{"formula": "Sr2Cu3", "sg": "Cmcm", "case": "(001) surface, ending in Sr2Cu3 over Sr2Cu3", "xc": "r2SCAN", "surface energy [J/m2]": 0.8}
{"formula": "zinc tungsten oxide (ZnWO₄)", "sg": "#14", "case": "(001) slab, outermost layer O, subsurface O and ZnW", "xc": "r2SCAN", "surface energy [J/m2]": 0.8}
{"formula": "SrMg₉Al₂", "sg": "#141", "case": "(101) slab, outermost layer a half layer of Al, subsurface 2 Mg", "xc": "r2SCAN", "surface energy [J/m2]": 0.8}
{"formula": "HoPd₂Ge₂", "sg": "#139", "case": "(101) slab, outermost layer a half layer of Ho, subsurface Pd", "xc": "r2SCAN", "surface energy [J/m2]": 1.3}
{"formula": "V₄Co₅Sb₅", "sg": "#82", "case": "(110) slab, outermost layer a half layer of Sb, subsurface Co", "xc": "r2SCAN", "surface energy [J/m2]": 1.7}
{"formula": "Nd3CuSnS7", "sg": "P63", "case": "(11-20) surface, ending in half a plane of Cu2Sn2S2 over 2 S", "xc": "r2SCAN", "surface energy [J/m2]": 0.9}
{"formula": "CuIn₂PSe₂", "sg": "#119", "case": "(100) slab, outermost layer CuIn₂PSe₂, subsurface CuIn₂PSe₂", "xc": "r2SCAN+rVV10", "surface energy [J/m2]": 0.7}
{"formula": "Ca2Al2SiO7", "sg": "P21", "case": "(001) surface, ending in O over CaSiO", "xc": "r2SCAN", "surface energy [J/m2]": 1.7}
{"formula": "Tb₆IrBr₁₀", "sg": "#2", "case": "(113̄) slab, outermost layer 4 Br (out of Tb₄IrBr₁₀), subsurface Tb, Tb₄IrBr₆ (out of Tb₄IrBr₁₀) and Tb", "xc": "r2SCAN+rVV10", "surface energy [J/m2]": 0.4}
{"formula": "chalcopyrite silver aluminum diselenide", "case": "(110) slab, outermost layer Se, subsurface AgAl", "xc": "r2SCAN", "surface energy [J/m2]": 0.4}
{"formula": "SrRu2P2", "sg": "I4/mmm", "case": "(101) surface, ending in P over Ru", "xc": "r2SCAN", "surface energy [J/m2]": 1.6}
{"formula": "MnTa₂Se₄", "sg": "#12", "case": "(100) slab, outermost layer a half layer of Mn, subsurface Se", "xc": "r2SCAN", "surface energy [J/m2]": 0.5}
{"formula": "CaCoN₃", "sg": "#12", "case": "(111̄) slab, outermost layer N, subsurface N and CaCoN", "xc": "r2SCAN", "surface energy [J/m2]": 0.4}
{"formula": "Ba4GeSiS8", "sg": "Pmc21", "case": "(010) surface, ending in Ba over 2 S", "xc": "r2SCAN+rVV10", "surface energy [J/m2]": 0.4}
{"formula": "Mg₂V₃O₈", "sg": "#12", "case": "(100) slab, outermost layer Mg, subsurface 2 O", "xc": "r2SCAN+U", "surface energy [J/m2]": 1.0}
{"formula": "SrZnNiF6", "sg": "P-31c", "case": "(10-10) surface, ending in Zn (out of ZnNi) over half a plane of F, half a plane of F, Ni (out of ZnNi) and Sr2F4", "xc": "r2SCAN+U", "surface energy [J/m2]": 0.8}
{"formula": "rhodium monoboride (RhB)", "sg": "#194", "case": "(0001) slab, outermost layer a half layer of B, subsurface Rh", "xc": "r2SCAN", "surface energy [J/m2]": 2.3}
{"formula": "EuPd2Si2", "sg": "I4/mmm", "case": "(001) surface, ending in half a plane of Eu over Si", "xc": "r2SCAN", "surface energy [J/m2]": 1.4}
{"formula": "Nb2O3F3", "sg": "R-3m", "case": "(0001) surface, ending in half a plane of F over Nb", "xc": "r2SCAN", "surface energy [J/m2]": 0.7}
{"formula": "kyanite-type Al2GeO5", "sg": "P-1", "case": "(100) surface, ending in O (out of AlO2) over AlO (out of AlO2) and O", "xc": "r2SCAN", "surface energy [J/m2]": 1.8}
{"formula": "SrV2O6", "sg": "Pnma", "case": "(001) surface, ending in O over O and VO", "xc": "r2SCAN", "surface energy [J/m2]": 0.5}
{"formula": "Ti2V2Ru", "sg": "I4/mmm", "case": "(101) surface, ending in Ti over V", "xc": "r2SCAN", "surface energy [J/m2]": 2.6}
{"formula": "Ca2GeS4", "sg": "Pnma", "case": "(100) surface, ending in Ca over 2 S", "xc": "r2SCAN+rVV10", "surface energy [J/m2]": 0.7}
{"formula": "hexagonal dinickel silicide", "case": "(112̄0) slab, outermost layer Ni₂Si, subsurface Ni₂Si", "xc": "r2SCAN", "surface energy [J/m2]": 1.8}